Calculated properties

When the Si–S–Si(O)(O) dimer capped with HO (left) and NH₂ (right) at +0.5% applied strain is calculated with r²SCAN ΔSCF with a full core hole, the O 1s chemical shift is -0.78 eV and the right-atom Si 2p core level shift is 3.36 eV. We ran r²SCAN on AlN: AlN with 1 C and 2 O added, and 2 N removed, structure c5cc3f and found that its energy difference ΔE with respect to the starting configuration is -0.51 eV. When TlScS2 (P63/mmc) is calculated with r²SCAN+rVV10, the density is 5.71 g/cc and the atomisation energy per atom is 4.79 eV/atom. We ran HSE06+D3 on Pb₂OS (P4/nmm) (remark: without LO-TO splitting) and found that its highest Γ-point phonon frequency is 448 cm^-1. We ran VASP (PBEsol with hybrid band edges) on WSe₂ containing 10^19.8 Nb atoms/cm³, grown at 1100 °C and anion richness 0.76 (0 = anion-poor, 1 = anion-rich) and found that its log₁₀ of the valence-band hole concentration in cm⁻³ is 19.00, its acceptor level above the valence band maximum is 0.139 eV and its solute supersaturation Δμ is -0.692 eV. When γ-Ga is calculated with r²SCAN, the net magnetic moment μ is 0.0 μB per atom. When AuAgTe₄ (P2/c) is calculated with r²SCAN+rVV10, the net magnetic moment μ is 0.0 μB per atom. When InP with 1×10¹⁵ cm⁻³ Cd at +0.5% strain is calculated with VASP (r²SCAN) (remark: the next with an even envelope), the splitting ΔE to the next level is 23.5 meV. We ran r²SCAN on Al₆Th₂Tb (P6/mmm) and found that its V/N is 22 Å3/atom. When Pb in Ag at 295 °C and −1.2 GPa is calculated with PBEsol energies in the five-frequency model (remark: positive pressure is hydrostatic tension), the solute diffusion activation energy is 1.63 eV. When a (001) slab of ordered Cs₀.₅Na₀.₅Pd₂As₂ (C2/m) (another cut) is calculated with r²SCAN, the surface energy γ is 0.4 J m-2. We ran r²SCAN on rocksaline WMgN₂ and found that its B_0 is 279 GPa. When Mg2GaSbO6 (R3) is calculated with r²SCAN+rVV10, averaged at 300 K, the mean hole effective mass m_h* is 3.43 m_e. We ran r²SCAN+rVV10, against HSE06's band edges on a Ca-on-Y substitution (Ca_Y) in BiYCl₆ (Fdd2) and found that its donor CTL below the CB minimum is 5.14 eV, its dopant acceptor ionisation energy (E_a − E_v) is 1.25 eV and its deepest defect level measured from the nearest band edge is 1.25 eV. When Y2Be2GeO7 (P-421m) is calculated with r²SCAN, the density is 4.83 g/cc, the decomposition energy (negative if stable) is -20 meV/atom and the atomisation energy per atom is 6.43 eV/atom. When SnNa₂S₂ (Pnma) is calculated with r²SCAN+rVV10, the enthalpy of formation is -1.0 eV/atom.